Simulation summary

HSE06 on r2SCAN geometries gives InP (space group F-43m) doped with 6.1×10²⁰ cm⁻³ Si occupying 3.12% of the P sublattice (regular array of uncharged dopant atoms, r2SCAN+rVV10-optimized cell of the undoped host, spin-orbit effects omitted) (remark: not checked against measurements) a Fermi level below the valence band edge (undoped host with as many holes in jellium) of 0.185 eV.
TASK on r2SCAN geometries predicts that Fd-3m Si with [Al_Si] = 1.5×10²¹ cm⁻³ (3.12% of lattice sites) (periodically doped with neutral impurities, r2SCAN cell parameters from before doping, excluding SOC) (remark: not checked against measurements) has a Fermi level below the valence band edge (undoped host with as many holes in rigid bands) of 0.445 eV and a density of states at the Fermi level (undoped host with as many holes in rigid bands) of 5.7e+21 per eV per cm³.
TASK on r2SCAN+rVV10 geometries predicts that 2H-MoS2 (P63/mmc) with Nb on 4.17% of the Mo sites (7.7×10²⁰ cm⁻³) (bulk layered crystal, periodic array of neutral dopants, at the undoped r2SCAN+rVV10 lattice, no spin-orbit coupling) (remark: not checked against measurements) has a Fermi level below the valence band edge of 0.372 eV and a Fermi level below the conduction band edge of 1.542 eV.
LAK on r2SCAN geometries predicts that heavily gallium-doped SiGe (F-43m, 1.5×10²¹ dopant atoms/cm³ on 6.25% of the silicon sites) (ordered alloy, periodic dopants in charge state q = 0, undoped lattice parameters from r2SCAN, w/o SOC) (remark: not checked against measurements) has a Fermi level below the valence band edge of 0.409 eV and a Fermi level below the conduction band edge of 1.423 eV.
TASK on r2SCAN geometries gives zinc-blende SiC (3C, F-43m) with 3.12% Al substitution on the Si sublattice (1.5×10²¹ dopants/cm³) (periodically doped with neutral impurities, r2SCAN cell parameters from before doping, excluding SOC) (remark: not checked against measurements) a Fermi level below the valence band edge (undoped host with as many holes in rigid bands) of 0.166 eV and a density of states at the Fermi level (undoped host with as many holes in rigid bands) of 1.3e+22 per eV per cm³.
DFT (r2SCAN) gives heavily carbon-doped InAs (F-43m, 1.1×10²¹ dopant atoms/cm³ on 6.25% of the arsenic sites) (regular array of uncharged dopant atoms, r2SCAN+rVV10-optimized cell of the undoped host, spin-orbit effects omitted) (remark: not checked against measurements) a Fermi level below the valence band edge (undoped host with as many holes in jellium) of 0.280 eV.
TASK on r2SCAN geometries predicts that SiGe (space group F-43m) doped with 7.3×10²⁰ cm⁻³ Al occupying 3.12% of the Ge sublattice (ordered alloy, periodic dopants in charge state q = 0, undoped lattice parameters from r2SCAN, w/o SOC) (remark: not checked against measurements) has a Fermi level below the valence band edge of 0.315 eV and a Fermi level below the conduction band edge of 1.362 eV.
DFT (r2SCAN) gives GaAs (space group F-43m) doped with 6.9×10²⁰ cm⁻³ Cd occupying 3.12% of the Ga sublattice (periodically doped with neutral impurities, r2SCAN cell parameters from before doping, excluding SOC) (remark: not checked against measurements) a Fermi level below the valence band edge of 0.209 eV and a Fermi level below the conduction band edge of 1.083 eV.
TASK on r2SCAN+rVV10 geometries gives 2H-WS₂:Ta (P63/mmc, 12.5% W-site substitution, [Ta] = 2.3×10²¹ cm⁻³) (periodically doped bulk layered solid, neutral dopants, cell held at the pristine r2SCAN+rVV10 size and shape, no spin-orbit interaction) (remark: not checked against measurements) a Fermi level below the valence band edge (undoped host with as many holes in rigid bands) of 0.754 eV and a density of states at the Fermi level (undoped host with as many holes in rigid bands) of 9.5e+21 per eV per cm³.
LAK on r2SCAN geometries gives heavily silicon-doped GaAs (F-43m, 1.4×10²¹ dopant atoms/cm³ on 6.25% of the arsenic sites) (periodically doped with neutral impurities, r2SCAN cell parameters from before doping, excluding SOC) (remark: not checked against measurements) a Fermi level below the valence band edge (undoped host with as many holes in jellium) of 0.340 eV.
LAK on r2SCAN geometries predicts that SiGe (space group F-43m) doped with 8.7×10²⁰ cm⁻³ Al occupying 3.7% of the Si sublattice (ordered alloy, periodic dopants in charge state q = 0, undoped lattice parameters from r2SCAN, w/o SOC) (remark: not checked against measurements) has a Fermi level below the valence band edge of 0.309 eV and a Fermi level below the conduction band edge of 1.343 eV.
HSE06 on r2SCAN geometries gives Fd-3m Ge with [Tl_Ge] = 1.4×10²¹ cm⁻³ (3.12% of lattice sites) (periodic dopants in charge state q = 0, undoped lattice parameters from r2SCAN, w/o SOC, CB edge taken as E_c(L)) (remark: not checked against measurements) a Fermi level below the valence band edge (undoped host with as many holes in rigid bands) of 0.489 eV and a density of states at the Fermi level (undoped host with as many holes in rigid bands) of 4.7e+21 per eV per cm³.
r2SCAN on r2SCAN+rVV10 geometries gives 2H-stacked WS₂ (P63/mmc) in which phosphorus substitutes for 2.08% of the sulfur atoms (impurity density 7.7×10²⁰ cm⁻³) (periodically doped bulk layered solid, neutral dopants, cell held at the pristine r2SCAN+rVV10 size and shape, no spin-orbit interaction) (remark: not checked against measurements) a Fermi level below the valence band edge of 0.397 eV and a Fermi level below the conduction band edge of 1.474 eV.
DFT (r2SCAN) predicts that Si (Fd-3m) with B on 1.56% of the Si sites (7.7×10²⁰ cm⁻³) (periodic array of neutral dopants, at the undoped r2SCAN lattice, no spin-orbit coupling) (remark: not checked against measurements) has a Fermi level below the valence band edge (undoped host with as many holes in rigid bands) of 0.257 eV and a density of states at the Fermi level (undoped host with as many holes in rigid bands) of 4.7e+21 per eV per cm³.
DFT (r2SCAN) predicts that Si₃Ge (space group P-4m2) in which Al replaces 3.12% of the Ge atoms (3.8×10²⁰ cm⁻³) (ordered alloy, periodic dopants in charge state q = 0, undoped lattice parameters from r2SCAN, w/o SOC) (remark: not checked against measurements) has a Fermi level below the valence band edge (undoped host with as many holes in rigid bands) of 0.187 eV and a density of states at the Fermi level (undoped host with as many holes in rigid bands) of 3.4e+21 per eV per cm³.
TASK on r2SCAN+rVV10 geometries gives 2H-stacked WSe₂ (P63/mmc) in which arsenic substitutes for 1.56% of the selenium atoms (impurity density 5.0×10²⁰ cm⁻³) (periodically doped bulk layered solid, neutral dopants, cell held at the pristine r2SCAN+rVV10 size and shape, no spin-orbit interaction) (remark: not checked against measurements; the sampled k-points may miss some valleys) a Fermi level below the valence band edge (undoped host with as many holes in jellium) of 0.265 eV.
LAK on r2SCAN+rVV10 geometries predicts that 2H-stacked WSe₂ (P63/mmc) in which vanadium substitutes for 2% of the tungsten atoms (impurity density 3.2×10²⁰ cm⁻³) (periodically doped bulk layered solid, neutral dopants, cell held at the pristine r2SCAN+rVV10 size and shape, no spin-orbit interaction) (remark: not checked against measurements; the sampled k-points may miss some valleys) has a Fermi level below the valence band edge (undoped host with as many holes in jellium) of 0.207 eV.
DFT (r2SCAN) gives SiGe (F-43m) with Tl on 3.12% of the Ge sites (7.3×10²⁰ cm⁻³) (ordered alloy, periodic array of neutral dopants, at the undoped r2SCAN lattice, no spin-orbit coupling) (remark: not checked against measurements) a Fermi level below the valence band edge of 0.274 eV and a Fermi level below the conduction band edge of 0.912 eV.
DFT (r2SCAN) predicts that Si₃Ge (space group P-4m2) in which B replaces 6.25% of the Ge atoms (7.5×10²⁰ cm⁻³) (ordered alloy, periodic dopants in charge state q = 0, undoped lattice parameters from r2SCAN, w/o SOC) (remark: not checked against measurements) has a Fermi level below the valence band edge of 0.277 eV and a Fermi level below the conduction band edge of 0.842 eV.
LAK on r2SCAN geometries predicts that InAs (F-43m) with Cd on 3.7% of the In sites (6.6×10²⁰ cm⁻³) (periodic array of neutral dopants, at the undoped r2SCAN+rVV10 lattice, no spin-orbit coupling) (remark: not checked against measurements) has a Fermi level below the valence band edge (undoped host with as many holes in jellium) of 0.195 eV.
TASK on r2SCAN geometries gives Ge (Fd-3m) doped with 0.781 at.% substitutional B (3.4×10²⁰ cm⁻³) (periodic dopants in charge state q = 0, undoped lattice parameters from r2SCAN, w/o SOC, CB edge taken as E_c(L)) (remark: not checked against measurements) a Fermi level below the valence band edge (undoped host with as many holes in rigid bands) of 0.235 eV and a density of states at the Fermi level (undoped host with as many holes in rigid bands) of 2.3e+21 per eV per cm³.
TASK on r2SCAN geometries predicts that Si₃Ge (space group P-4m2) in which Ga replaces 2.08% of the Si atoms (7.5×10²⁰ cm⁻³) (ordered alloy, periodic array of neutral dopants, site beside 2 Si and 2 Ge, at the undoped r2SCAN lattice, site symmetry mm2, no spin-orbit coupling) (remark: not checked against measurements; another form is close in energy, and other methods may prefer it) has a Fermi level below the valence band edge (undoped host with as many holes in rigid bands) of 0.318 eV and a density of states at the Fermi level (undoped host with as many holes in rigid bands) of 4e+21 per eV per cm³.
DFT (r2SCAN) gives Fd-3m Ge with [Ga_Ge] = 1.4×10²¹ cm⁻³ (3.12% of lattice sites) (periodic dopants in charge state q = 0, undoped lattice parameters from r2SCAN, w/o SOC, CB edge taken as E_c(L)) (remark: not checked against measurements) a Fermi level below the valence band edge of 0.483 eV and a Fermi level below the conduction band edge of 0.903 eV.
HSE06 on r2SCAN+rVV10 geometries gives 2H-stacked WS₂ (P63/mmc) in which niobium substitutes for 3.12% of the tungsten atoms (impurity density 5.7×10²⁰ cm⁻³) (periodically doped bulk layered solid, neutral dopants, cell held at the pristine r2SCAN+rVV10 size and shape, no spin-orbit interaction) (remark: not checked against measurements) a Fermi level below the valence band edge (undoped host with as many holes in jellium) of 0.395 eV.